DFT results

fluorinated monoclinic HfO2(-111), with 18.3 F per nm², reaction Hf* + 4 F* + 2 H(Me2amd)(g) → Hf vacancy + HfF2(Me2amd)2(g) + 2 HF(g) (Me2amd = N,N'-dimethylacetamidinate) at a top Hf atom (originally bonded to 6 F; already out on the surface, 6.3 Å from its lattice site), in a rebuilt form of the surface, 1.31 nm² cell
functional: RPBE//r2SCAN+rVV10
remark: r2SCAN+rVV10 missed its lab check on which materials etch; the surface has many rebuilt forms, and lower ones may exist; the surface is metastable, as it has a lower form
overall reaction energy per atom removed: 2.13 eV

GaF3(01-12), fivefold site, reaction Ga* + 3 F* + NH3(g) → Ga vacancy + GaF2(NH2)(g) + HF(g) at a top Ga atom (originally bonded to 5 F), 2.01 nm² supercell
functional: rev-vdW-DF2//r2SCAN+rVV10
remark: r2SCAN+rVV10 missed its lab check on which materials etch
overall reaction energy per atom removed: 3.96 eV

bulk solid phase of AlF3 (space group R-3c), etch reaction AlF3(s) + 3 CH3COOH(g) → Al(CH3COO)3(g) + 3 HF(g)
functional: rev-vdW-DF2//r2SCAN+rVV10
remark: only r2SCAN+rVV10 has a lab check's verdict
overall reaction energy per atom removed: 2.60 eV